- hexagonal AtCs3O (space group P63/mmc): r2SCAN+rVV10 mean Bader basin volume V_Bader of Cs 39.5 Å³, mean Bader basin volume V_Bader of O 17.9 Å³, mean Bader basin volume V_Bader of At 65.2 Å³
- CaFe6Ga6 (space group Immm): DFT (r2SCAN) mean Bader basin volume V_Bader of Ca 12.1 Å³, mean Bader basin volume V_Bader of Fe 13.1 Å³, mean Bader basin volume V_Bader of Ga 16.2 Å³
- monoclinic Cs2Ag2Ni(SCN)6·2H2O (space group P21/c): r2SCAN+rVV10 mean Bader basin volume V_Bader of Cs 35.9 Å³, mean Bader basin volume V_Bader of Ag 21.3 Å³, mean Bader basin volume V_Bader of Ni 8.6 Å³, mean Bader basin volume V_Bader of C 11.2 Å³, mean Bader basin volume V_Bader of O 16.8 Å³, mean Bader basin volume V_Bader of N 19.2 Å³
- monoclinic KMn(HCO2)3 (space group C2/c): r2SCAN+U mean Bader basin volume V_Bader of K 19.9 Å³, mean Bader basin volume V_Bader of Mn 10.2 Å³, mean Bader basin volume V_Bader of H 6.8 Å³, mean Bader basin volume V_Bader of C 6.2 Å³, mean Bader basin volume V_Bader of O 16.9 Å³